(100) ScRhPtIn surface (I-4m2, #119), 8.5 Å thin film | r2SCAN+D3(BJ)-ATM | average DOS within approximately ±0.2 eV of the Fermi level 0.402 states/eV per atom
(11-20) SrAg2Zn surface (R-3m, #166), 9.1 Å thin film | DFT (r2SCAN) | average DOS within approximately ±0.2 eV of the Fermi level 0.365 states/eV per atom
Fe3B4 (Immm, #71) | GAM | average DOS within approximately ±0.2 eV of the Fermi level 0.577 states/eV per atom | spin polarisation near the Fermi level -46.54 % | largest atomic spin magnetic moment 1.670 μ_B
Sc5CuZn4 (P4/mmm, #123) | optPBE-vdW | average DOS within approximately ±0.2 eV of the Fermi level 0.939 states/eV per atom